Computed values

We ran GGA-PBE on the (10-10) surface of Sc2InN3 in P-3m1 (14.0 Å film) and found that its electron affinity is 3.0 eV.

When a neutral S vacancy (site 3 of 5) in a sheet of Sc4SeS5 (30-atom cell) is calculated with GGA-PBE (remark: doubtful), the electron affinity is 5.0 eV.

We ran rVV10 on an atomically thin sheet of ZnWO4 (zinc tungsten oxide) in C2/c, no. 15 (1 layer thick) and found that its formation energy is -2.0 eV per atom.

When Bi2InSbS6 in Cm, no. 8 is calculated with HSE06@PBE, the theoretical band gap is 1.5 eV.

When a (010) slab of Hf2W2N5 in C2/m, no. 12 (slab thickness = 6.4 Å) is calculated with GGA-PBEsol, the surface energy is 1.5 J/m².

We ran r²SCAN on the C_{i}^{0} defect in RuCuAl4 in P4/mmm, no. 123 (24-site supercell, all Δμ = 0 relative to the elemental phases) and found that its formation energy is 0.9 eV.

When CaPd2As2 in I4/mmm, no. 139 is calculated with LDA, the density of states within about 0.2 eV of the Fermi level is 0.362 states/eV per atom.

When Ga substituting for Sn in SnSiGe2 in R3m (1 in 7) is calculated with RPBE (remark: doubtful: it includes the strain energy of another functional's geometry), the substitution energy is -0.2 eV.

We ran MACE-MPA-0 (machine-learned potential) on Ta3CN2 in Amm2, no. 38 and found that its volume is 12 Å³ per atom.

When Ca4SiI3Br in P-43m is calculated with PET-OMAD-S (machine-learned potential), the volume is 39 Å³ per atom.

We ran GGA-PBEsol on the Ni_{Au} defect (site 2 of 2) in Au3Ag3Sn2 in Amm2, no. 38 (sublattice concentration 1/12) (remark: doubtful: it includes the strain energy of another functional's geometry) and found that its substitution energy is 0.4 eV.

When a neutral H interstitial in hexagonal Gd2O3 in P-3m1 (30-atom cell) is calculated with r²SCAN (remark: doubtful), the net spin moment of the cell is 83.57 μB and the largest spin moment on one atom is 6.813 μB.

When the (11-20) surface of Ga3As2Sb in P3m1 (6.2 Å film) is calculated with GGA-PBEsol (remark: doubtful: the gap is so narrow that the bands may be crossed or inverted), the theoretical smallest direct gap is 0.392 eV.

We ran GGA-PBE on a (110) slab of zinc blende cadmium(II) telluride in F-43m, no. 216 (slab thickness = 16.1 Å) and found that its surface energy is 0.3 J/m².

When a (001) slab of B1 lanthanum monotelluride (slab thickness = 6.4 Å) is calculated with GGA-PBEsol, the mean distance to the nearest neighbour is 3.187 Å, the distance between the film's outermost nuclei is 3.773 Å and the shortest distance between two atoms is 3.187 Å.

When a (100) slab of YRu2Si2 in I4/mmm, no. 139 (slab thickness = 8.3 Å) is calculated with r2SCAN+rVV10 (remark: doubtful: the average over energy may be far from the value at the Fermi level itself, and can even change the other way), the density of states within about 0.2 eV of the Fermi level is 0.689 states/eV per atom.